First-principles data

Compound, Space group, Theory, Remark, Length of lattice vector c [angstrom]
orthorhombic AgNaTe, Cmme, PBEsol, doubtful, 4.924